First-principles data

formula, space group, method, result
PdPt2Rh4, R-3m, r2SCAN, 4d-projected electron count per Rh site in the occupied bands 8.2; barycentre of the filled part of the Rh 4d band referenced to the Fermi energy -2.87 eV; 4d-projected electron count per Pd site in the occupied bands 9.2; barycentre of the filled part of the Pd 4d band referenced to the Fermi energy -3.10 eV; 5d-projected electron count per Pt site in the occupied bands 8.9; barycentre of the filled part of the Pt 5d band referenced to the Fermi energy -3.87 eV
LuN3Sc2, P-3m1, HSE06, calculated E_g (direct) 1.80 eV; calculated band gap with SOC 0.82 eV
Mg5Pt2, Ibam, r2SCAN, orbital-resolved DOS at E_F for Pt 5d (eV⁻¹ per Pt atom) 0.16
CuF6Fr2Tl, Fm-3m, r2SCAN, cell volume per atom 19.1 Å3/atom
LaPtSr, P4/mmm, r2SCAN, 5d-projected electron count per La site in the occupied bands 2.2; barycentre of the filled part of the La 5d band referenced to the Fermi energy -2.29 eV; 4f-projected electron count per La site in the occupied bands 0.2; barycentre of the filled part of the La 4f band referenced to the Fermi energy -2.55 eV; 5d-projected electron count per Pt site in the occupied bands 9.1; barycentre of the filled part of the Pt 5d band referenced to the Fermi energy -3.52 eV
Cu2LaNi, P-1, r2SCAN, ε_2 at 3 eV excluding the intraband (Drude) term 13; ε_2 at 5 eV excluding the intraband (Drude) term 7.1
AuSn3Ti5, Ima2, r2SCAN, orbital-resolved DOS at E_F for Ti 3d (eV⁻¹ per Ti atom) 1.06; orbital-resolved DOS at E_F for Au 5d (eV⁻¹ per Au atom) 0.11; orbital-resolved DOS at E_F for Sn 5s (eV⁻¹ per Sn atom) 0.008; orbital-resolved DOS at E_F for Sn 5p (eV⁻¹ per Sn atom) 0.081
Ca2Pd2Sn3, C2/m, r2SCAN, 450 nm reflectance 52 %; 550 nm reflectance 54 %; 633 nm reflectance 56 %; 650 nm reflectance 56 %
Cl2F2FeK2, C2/m, r2SCAN+U, Fe–F nearest-neighbor distance 1.92 Å; K–F nearest-neighbor distance 2.56 Å; Fe–Cl nearest-neighbor distance 2.64 Å
CaCuNi2, R-3m, r2SCAN, 450 nm reflectance 52 %; 550 nm reflectance 57 %; 633 nm reflectance 59 %; 650 nm reflectance 60 %
B2PuTc, Pnma, r2SCAN, 2p-projected electron count per B site in the occupied bands 2.3; barycentre of the filled part of the B 2p band referenced to the Fermi energy -3.82 eV
Mg2Pd5Si2Zn, P4/mbm, r2SCAN, ε_2 at 0.5 eV excluding the intraband (Drude) term 90; ε_2 at 0.75 eV excluding the intraband (Drude) term 48; ε_2 at 1 eV excluding the intraband (Drude) term 34; ε_2 at 1.25 eV excluding the intraband (Drude) term 28; ε_2 at 1.5 eV excluding the intraband (Drude) term 17; ε_2 at 2 eV excluding the intraband (Drude) term 9.5
Cl8Na3Os, C222, r2SCAN+rVV10, cohesive energy with SOC 3.15 eV atom⁻¹
RbCdAuSe2, Cmme, HSE06, calculated bandgap energy 2.55 eV
CuMo2O8Y, P1, r2SCAN, average net Bader charge per Y atom 2.35 e; average net Bader charge per Cu atom 0.91 e; average net Bader charge per Mo atom 2.80 e; average net Bader charge per O atom -1.11 e
AlMoTi2, P4/mmm, r2SCAN, Fermi-level density of states 0.58 per eV per atom